Calculated properties

* the reaction Hf(N(CH3)2)CpN* + H* → HfCpN* + HN(CH3)2* on Hf/N-terminated HfN(100): harmonic transition-state theory on RPBE//rev-vdW-DF2 (remark: the saddle is only one stage's, and another may be higher; DFT didn't follow the whole path) lg(k_f/s⁻¹) at 200 °C, site-normalised, unit coverages -5.7, lg(k_f/s⁻¹) at 300 °C, site-normalised, unit coverages -2.2, lg(k_f/s⁻¹) at 400 °C, site-normalised, unit coverages 0.2, log10 of the reverse rate constant in s⁻¹ at 300 °C, per site at unit coverages 9.3
* hydroxylated m-HfO2(-111) with 2.3 terminal and 2.3 bridging OH groups per nm², band of the Hf-O stretch of OH bonded to two Hf (mixed with the bend of OH bonded to two Hf; the higher in wavenumber of 2 such; one mode per cell) at the reacting site before the step O-H* + O-HfCl3* → (O)2HfCl2* + HCl (earlier: HfCl4 binds at O-H and loses Cl as HCl), 1.3 nm² cell: r2SCAN+rVV10 (remark: such values missed their lab check in r2SCAN+rVV10; less sure, as it couples to atoms that were held) harmonic frequency ω 605 1/cm
* distorted, bare (100) slab of cubic TaN, Cl atom (bonded to Si, and to Ta of the surface; one of 3 alike) of intact adsorbed SiHCl3, coverage 0.65 per nm²: r2SCAN on r2SCAN+rVV10 geometries (remark: the thin slab distorts; the surface is metastable, as it has a lower form; partly dissociated, with a bond stretched by over 18%; at best metastable, as a reacted form is lower) net Bader charge of the chlorine atom in the ground state -0.70 e, q_Bader(Cl) with the core hole (hole charge included) -0.06 e, number of electrons gained by the adsorbate on core-hole formation from Bader analysis, which overestimates the charge transfer 0.50, highest minus lowest initial-state Cl 2p3/2 core-level shift (CLS) among like atoms 0.21 eV
* GaSb (space group F-43m) doped with Si to 1.1×10²¹ cm⁻³ (6.25% substitution of Sb), periodic array of neutral dopants, at the undoped r2SCAN+rVV10 lattice, no spin-orbit coupling: LAK on r2SCAN geometries (remark: not checked against measurements) valence band maximum relative to the Fermi level 0.381 eV, CBM position above E_F 1.132 eV
* the aqueous cleavage of the Ge-Si bond of GeH3-SiH3 (a cluster model of SiGe) by water (helped by H3PO4), 3 further explicit waters, etchant at 1 mol/L, direct path with no adduct: PBE0-D3(BJ)/SMD//B3LYP-D4 (remark: this method missed its lab check; the change with temperature is unreliable; ωB97M-V's barriers for Ge and SiGe are far above those from measured etch rates) log10 of the pseudo-first-order Eyring rate constant per bond in s⁻¹ at 80 °C and 1 mol/L etchant -15.9, log10 of the pseudo-first-order Eyring rate constant per bond in s⁻¹ at 160 °C and 1 mol/L etchant -12.1
* C2H6* on Al-terminated Ni2Al3(10-11): detailed balance with unit sticking on rev-vdW-DF2 (remark: this method missed its lab check on binding energies) lg(k_des/s⁻¹) at T = 200 °C 11.6, lg(k_des/s⁻¹) at T = 300 °C 11.8, lg(k_des/s⁻¹) at T = 400 °C 12.0
* Zn and Ti co-doped wurtzite AlN (8.33% and 8.33% of cation sites, respectively), (0001) film at -2% biaxial strain, one quasi-random Al40Zn4Ti4N48 cell, uniform polarization reversal through the layered hexagonal structure: r2SCAN+rVV10 (remark: not checked against measurements) polarization reversal barrier 511.2 meV per formula unit, ΔE(reversed − initial), same dopant site occupancy 4.4 meV per formula unit, spontaneous polarization P_s (half the switched charge along c) 140.8 μC/cm²
* wet chemical oxidation of the Si-Ge bond in SiGe (cluster model Si(GeH3)(OH)2-GeH3) by HO2⁻ in water, 4 further explicit waters, etchant at 1 mol/L, multistep oxidation: ωB97M-V/SMD//B3LYP-D4 (remark: this method missed its lab check) relative Gibbs energy of the pre-reactive complex (25 °C, separated reactants as zero) -15.8 kJ/mol, Gibbs free energy change at 25 °C from the separated reactants to transition state 1 (Si-O bond-forming step) 18.2 kJ/mol, G(adduct intermediate) − G(separated reactants) at 25 °C -8.1 kJ/mol, relative Gibbs energy of TS2 at 25 °C (forming Ge–O, breaking Si–Ge and O–O, transferring H, separated reactants = 0) 19.3 kJ/mol, Gibbs free energy change from the separated reactants to the product complex at 25 °C -485.8 kJ/mol
* amorphous Ga-Zn oxide (Ga:Zn = 1:1), O atom (bonded to 2 Ga and 1 Zn; 3.17 Å from the defect) at interstitial H (charge -1; as H on metal; nearest metals Zn at 1.6 Å, Ga at 2.1 Å, Ga at 2.4 Å, Zn at 3.0 Å and Zn at 3.1 Å): DFT-r2SCAN (remark: not checked against measurements; a learned potential made the glass; usually not the lowest form at this charge; without the cell's charged background, about 0.2 eV higher per unit of positive charge; with the core hole its sign may differ) O 1s XPS binding energy shift (initial-state approximation) referenced to the mean of all O sites in the defect-free film -0.07 eV, initial-state oxygen 1s core-electron binding energy minus that of the same atom without the defect -0.04 eV
* amorphous In-Ga-Zn-O (In:Ga:Zn = 3:2:1), Ga atom (bonded to 4 O; 3.27 Å from the defect) at an O vacancy holding one H (charge +1; as H on metal; the missing O was bonded to 2 In, 1 Ga and 1 Zn; nearest metals Ga at 1.8 Å, Zn at 2.1 Å, In at 2.2 Å, In at 2.5 Å and In at 3.4 Å): DFT-r2SCAN (remark: not checked against measurements; a learned potential made the glass; without the cell's charged background, about 0.2 eV higher per unit of positive charge; with the core hole its sign may differ) Ga 1s XPS binding energy shift (initial-state approximation) referenced to the mean of all Ga sites in the defect-free film -0.19 eV, initial-state gallium 1s core-electron binding energy minus that of the same atom without the defect -0.14 eV
* stack of ZrO2 (monoclinic, (010) orientation) between TiN(001) electrodes with its oxygen content raised by 5.5 atoms/nm², O atom (bonded to 1 B at 1.35 Å, 1 Zr at 1.97 Å and 1 Ti at 2.13 Å; bonded to the added B; 1.7 Å into the monoclinic ZrO2(010) from the electrode's outer plane) at interstitial B (1.2 Å outside the electrode's outer plane) in a stack: LAK ΔSCF on r2SCAN geometries (remark: atoms' shifts narrowly missed their lab check; one small model of the interface; includes a wider rearrangement of the stack; the oxide's binding energies are probably too high) O 1s BE (vs. E_F, calibrated to one measured line) 531.74 eV
* gaseous AlCl(OtBu), name: (tert-butoxo)chloroaluminium: G0W0@ωB97X-D3(BJ)//ωB97X-D3(BJ) (remark: not checked against measurements) negative of the energy of occupied level 13 relative to vacuum, counted from the highest, degenerate levels grouped 16.3 eV, negative of the energy of occupied level 14 relative to vacuum, counted from the highest, degenerate levels grouped 18.9 eV, negative of the energy of occupied level 15 relative to vacuum, counted from the highest, degenerate levels grouped 22.6 eV, negative of the energy of occupied level 16 relative to vacuum, counted from the highest, degenerate levels grouped 24.7 eV, negative of the energy of occupied level 17 relative to vacuum, counted from the highest, degenerate levels grouped 25.0 eV, negative of the energy of occupied level 18 relative to vacuum, counted from the highest, degenerate levels grouped 30.5 eV
* a-In-Zn-O (cation ratio In:Zn = 2:1), In atom (bonded to 6 O; to 5 O without the defect; 3.83 Å from the defect) at interstitial H (charge -1; as H on metal; nearest metals In at 1.8 Å, In at 1.9 Å, Zn at 2.6 Å, In at 3.2 Å and Zn at 3.5 Å): HSE06 on r2SCAN geometries (remark: such values missed their lab check, which had only other elements; a learned potential made the glass; usually not the lowest form at this charge) quadrupole coupling constant C_Q of ¹¹⁵In -127 MHz
* a shorted capacitor of polar (Pca21) Hf0.5Zr0.5O2 (111) between Ru(0001) electrodes, 6 cation planes thick, ordered alloy, hcp Ru strained to fit the film, single domain, polarization counted from cubic fluorite, with Ga in place of all the outermost cations and 1/2 O removed for each outermost cation at its top interface, polarized away from the top interface: PBEsol on r2SCAN+rVV10 geometries (remark: the same calculation in HSE06 missed its lab check) n-type SBH (polarization away from the interface) 1.92 eV, conduction-band offset from the electrode Fermi level (P toward the interface) 1.75 eV, depth of the valence-band maximum below the electrode Fermi level (P away from the interface) 2.02 eV, hole injection barrier at the electrode to which the polarization points 2.20 eV
* clean Al(110) + 1.1 F/nm², recoil ejection of AlF from the surface, kick along the outward normal to the group AlF as a whole, which has 7 Al-Al bonds to the surface and whose Al lies 1.68 Å below the highest atom, 0.90 nm² cell at 0 K, one trajectory after a recoil of 2.492 eV: r2SCAN molecular dynamics maximum retarding force on the recoiling AlF fragment 1.28 eV/Å, outward z-displacement of AlF at the point of maximum force 0.78 Å, polar emission angle of AlF on clearing the surface 0 °, lateral KE of the ejected AlF as it comes clear 0.00 eV, rotation-vibration kinetic energy of the AlF fragment as it breaks free of the surface 0.00 eV, lattice kinetic energy as the departing AlF clears the slab 0.10 eV
* AlN, Ca on the Al site, charge +1, spin 1, about Cs symmetry, nucleus: Al with 4 N at 1.87 to 1.90 Å, 4.54 Å from the atom with the most spin, mean of 2 alike: DFT-HSE06 (remark: the isotropic part lacks core polarization) ²⁷Al isotropic hyperfine coupling constant 1.51 MHz, ²⁷Al anisotropic hyperfine constant b (A∥ = a + 2b) 0.81 MHz
* anatase TiO2:Sb (I41/amd) with Sb_Ti on 6.25% of Ti sites, 1.8×10²¹ cm⁻³, periodic array of neutral dopants, at the undoped r2SCAN lattice, no spin-orbit coupling: LAK on r2SCAN geometries (remark: not checked against measurements) Ω_cell × rms electron–dopant matrix element M_kk′ for k and k′ 0.66 Å⁻¹ apart at 0.12 eV from the band edge 38 eV Å³
* C2H6 adsorbed on RuAl(110) exposing both Al and Ru atoms: r2SCAN+rVV10//rev-vdW-DF2 (remark: the same calculation in rev-vdW-DF2 missed its lab check; the slab's lower magnetic state isn't used) surface binding energy of the adsorbate, E_b (negative if bound) -0.45 eV, formation energy with CH4(g) and H2(g) as reference states 0.35 eV
* substitutional C on the Si site with added F near the SiO2/4H-SiC{0001} interface, 0.8 Å into the 4H-SiC from interface 1, the Si face, (0001), of 4H-SiC against SiO2: DFT-HSE06 (remark: one site in one model) total spin moment in charge state -1 0.00 Bohr magnetons
* rutile (TiO2), Ni on the Ti site, net spin 1 μB at charge +1 and 0 μB at charge 0: HSE06 + one-dimensional multiphonon theory (remark: one charge is never the lowest (negative U); the spin is unsure; the same atoms are lower as another defect; depends on the cell's size; the host also self-traps holes; from an extrapolated curve; such values missed their lab check badly, and real capture can be far faster) direct multiphonon hole capture cross-section at room temperature, charge state 0 7.6e-16 cm², direct multiphonon hole capture cross-section at 150 K, charge state 0 1.1e-16 cm², direct multiphonon hole capture cross-section at 450 K, charge state 0 1.8e-15 cm², C_p (300 K, direct multiphonon capture, defect charge q = 0 before capture) 5.5e-09 cm³/s, E_a of the hole-capture cross-section σ_p(T) around 300 K (initial charge state q = 0) 0.06 eV
* a-In-Ga-O (cation ratio In:Ga = 1:2), Ga atom (bonded to 4 O; 2.73 Å from the defect) at interstitial H (charge -1; as a hydroxyl; nearest metals Ga at 2.4 Å, Ga at 2.6 Å, In at 2.6 Å, Ga at 2.7 Å and In at 3.0 Å): HSE06 on r2SCAN geometries (remark: such values missed their lab check; a learned potential made the glass; metals trap two of the electrons, and in HSE06 such forms are almost never as stable as charge +1) ⁷¹Ga quadrupolar coupling constant C_Q 12.4 MHz
* [Ti(C2O4)3]2- in aqueous media, distorted octahedral, singlet, ligand bound by 6 carboxyl O; ligand, in any protonation state: oxalate: ωB97M-V/SMD//B3LYP-D4 with no outer waters ε_HOMO -10.265 eV, orbital energy of the possibly diffuse LUMO -0.684 eV, continuum-model energy of solvation -608.9 kJ/mol, molecular dipole moment referenced to the center of mass 0.07 D
* CHCHCHCHCH(a) → CHCHCHCHC(a) + H(a) on the Pt(111) facet: harmonic transition-state theory on RPBE//rev-vdW-DF2 log10(k_1/s⁻¹), forward step, T = 200 °C 7.6, log10(k_1/s⁻¹), forward step, T = 300 °C 8.6, log10(k_1/s⁻¹), forward step, T = 400 °C 9.3, log10 of the reverse rate constant in s⁻¹ at 300 °C, per site at unit coverages 7.0
* amorphous In-Ga-Zn-O (In:Ga:Zn = 1:2:1), Ga atom (neighbours O at 1.85, 1.92 and 1.92 Å; H at 1.53 Å; nearest metal Ga at 2.94 Å; 1.53 Å from the defect) at interstitial H (charge -1; as H on metal; nearest metals Ga at 1.5 Å, Zn at 2.3 Å, Ga at 3.1 Å, Ga at 3.2 Å and Ga at 3.2 Å): HSE06 on r2SCAN geometries (remark: such values missed their lab check; a learned potential made the glass; usually not the lowest form at this charge) ⁷¹Ga quadrupolar coupling constant C_Q -35.0 MHz, EFG tensor asymmetry 0.65
* F-terminated α-cristobalite SiO2(101) (4.9 F nm⁻²), etch step (*O)3SiF + CF3(g) → (*O)2SiF(CF3) + *O• (CF3• breaking the Si-O back bond, from the Si side), 1.63 nm² cell: r2SCAN+rVV10 out-of-plane dipole change per cell with the reaction products still adsorbed (relative to the surface before reaction, positive outwards) -0.13 e Å
* pristine (0001) facet of α-phase Al2O3, surface O atom (bonded to 2 Al, and to Si of the adsorbate; 0.3 Å above the adsorbate-free surface's top heavy atom) beside intact adsorbed SiH3Cl, coverage 0.73 per nm²: r2SCAN ΔSCF on r2SCAN+rVV10 geometries (remark: its lab check passed, but had no case like this; partly dissociated, with a bond stretched by over 18%; at best metastable, as a reacted form is lower; a bond of the surface opens) O 1s BE (vs. E_vac of the adsorbate-free surface, one-point calibration to experiment) 537.38 eV, O 1s chemical shift referenced to the substrate's own O 1s line 2.04 eV, initial-state O 1s chemical shift referenced to the substrate signal 1.87 eV, final-state contribution to the O 1s core-level shift relative to the substrate peak 0.17 eV
* a-In-Zn-O (cation ratio In:Zn = 5:1), In atom (neighbours O at 2.05, 2.12, 2.15, 2.15, 2.25 and 2.28 Å; nearest metal Zn at 3.18 Å), defect-free, quenched sample 6: r2SCAN ΔSCF (remark: not checked against measurements; a learned potential made the glass) E_B(In 3d) − ⟨E_B(In 3d, defect-free film)⟩ -0.34 eV
* amorphous In-Ga-Zn-O (In:Ga:Zn = 1:1:2), Zn atom (bonded to 3 O; to 4 O without the defect; 2.68 Å from the defect) at an O vacancy (charge 0; the missing O was bonded to 1 In, 1 Ga and 2 Zn; nearest metals Ga at 1.6 Å, In at 1.6 Å, Zn at 2.7 Å, Zn at 2.9 Å and Ga at 3.1 Å): DFT-r2SCAN (remark: such values missed their lab check; a learned potential made the glass) electric quadrupole interaction constant C_Q(⁶⁷Zn) 54.7 MHz, EFG tensor asymmetry 0.55
* B-Nb2O5 (C2/c), interstitial Co: r2SCAN with HSE06 band edges (remark: a lower state may be missing; a further charge may be stable) lowest stable charge state q 0.00 e
* Si, Se–Te complex (Se_Si–Te_Si), charge +1, spin 1/2, about C3v symmetry, nucleus: Si with 3 Si at 2.33 to 2.34 Å and 1 Se at 2.41 Å, with the most spin, mean of 3 alike: DFT-HSE06 (remark: probably depends on the cell's size; sensitive to the k-mesh; the isotropic part lacks core polarization) eigenvalue of A(²⁹Si) closest to zero -11.7 MHz, ²⁹Si principal hyperfine coupling constant (intermediate in magnitude) -11.9 MHz, largest-magnitude principal component of A(²⁹Si) -43.7 MHz
* pristine InP(110) surface, etch step (*Cl)(*PCl)InCl2 → the surface without it + InCl3(g) (InCl3 leaving; once the site has reacted with 3 Cl2), 1.47 nm² cell: r2SCAN+rVV10 (remark: it's only for a move to another site; the saddle may be that of another motion) Bader charge on the reacting P atom in the transition state -0.07 e, Bader charge on the reacting Cl atom in the transition state -0.64 e
* O dangling bond (backed by one Al) with added H near the interface of amorphous Al2O3 on monolayer WSe2, 1.0 Å into the amorphous Al2O3 from interface 2: HSE06+D3(BJ) (remark: one site in one model; shallow levels aren't counted; a lower structure may be missing) charge state stable throughout the bandgap of single-layer WSe2 0.00 e